DFT results

r²SCAN run on tetragonal La₂MnPd₃Sn₄ (P-4m2, tetragonal) (remark: metallic, and in good metals electrons carry most of the heat) finished: bulk over shear modulus = 5.04, transverse sound speed = 1.49 km/s, mean sound speed = 1.69 km/s, Debye temperature = 177 K, minimum lattice thermal conductivity = 0.46 W/(m K)